| Crystal | Functional | Total energy with respect to the Ama2 structure [meV per atom] |
|---|---|---|
| high quartz (silicon(IV) oxide) | non-SCC DFTB (tight binding) | 2.04 |